When Li2OsRuF12 (C2, no. 5) is calculated with SevenNet-0 (machine-learned potential) (remark: without LO-TO splitting), the ω_max(Γ) is 629 1/cm.
When Ti4GaC3 MAX phase (under biaxial strain of +2% in the (0001) plane) is calculated with r²SCAN, the calculated electronic band gap is 0.0 eV.
When KSmO2 (R-3m, no. 166) is calculated with MS-PBEl, the density of states N(E) averaged over approximately E_F ± 0.2 eV is 0.924 states/eV per atom, the average Fermi velocity is 0.534 10⁵ m/s, the DOS spin polarization near E_F is 100 % and the maximum local spin moment is 4.982 μ_B.
When RuZn4Cd2 (I4/mmm) is calculated with HSE, the bulk modulus is 96 GPa.